Computed values

At the PET-MAD-S 1.6 (machine-learned potential) level, Hg4SrAs2 (R-3m) shows an enthalpy of formation of -0.17 eV atom⁻¹.
According to MS0, Nb4CN3 (Cmmm) has an enthalpy of formation of -0.88 eV atom⁻¹.
According to mBEEF, Sc5Ga3N8 (Cmmm) (remark: doubtful: it includes the strain energy of another functional's geometry) has an enthalpy of formation of -1.28 eV atom⁻¹.
At the DFT-r2SCAN level, Ba2TiSnO6 (Pmm2) shows an enthalpy of formation of -2.94 eV atom⁻¹.
According to mBEEF, Fe10Si (C2/m) (ferromagnetic) (remark: doubtful: it includes the strain energy of another functional's geometry) has an enthalpy of formation of -0.11 eV atom⁻¹.
At the DFT-PBEsol level, C36H30O6 (P-1) (remark: doubtful: it includes the strain energy of another functional's geometry) shows an enthalpy of formation of -0.10 eV atom⁻¹.
According to PET-OMat-S (machine-learned potential), CsAsCl6 (F-43m) has an enthalpy of formation of -1.09 eV atom⁻¹.
According to MS-B86bl, Sn3SiC (Cm) (remark: doubtful: it includes the strain energy of another functional's geometry) has an enthalpy of formation of 0.54 eV atom⁻¹.
According to DFT-HSE06, Mg4CdS3Se2 (R3m) (remark: doubtful: it includes the strain energy of another functional's geometry) has an enthalpy of formation of -1.30 eV atom⁻¹.
At the MS2 level, In6P3AsSb2 (P3m1) (remark: doubtful: it includes the strain energy of another functional's geometry) shows an enthalpy of formation of -0.15 eV atom⁻¹.
At the RPA@r²SCAN level, ZnSiO3 (Amm2) (remark: doubtful: it includes the strain energy of another functional's geometry) shows an enthalpy of formation of -2.44 eV atom⁻¹. As measured, ZnSiO3 (phase not stated) has a formation enthalpy of -1262 kJ/mol, or -2.616 eV/atom.
At the DFT-r2SCAN level, SrAu5 (P6/mmm) shows an enthalpy of formation of -0.48 eV atom⁻¹.
According to DFT-HSE06, CuMo8 (I4/mmm) has an enthalpy of formation of 0.19 eV atom⁻¹.
At the DFT-PBEsol level, BaInCuS3 (Cmcm) shows an enthalpy of formation of -1.04 eV atom⁻¹.
At the DFT-r2SCAN level, Nb3C (Cmcm) shows an enthalpy of formation of -0.19 eV atom⁻¹.
According to DFT (LDA), Pb2HgSnTe4 (P2/m) (remark: doubtful: it includes the strain energy of another functional's geometry) has an enthalpy of formation of -0.22 eV atom⁻¹.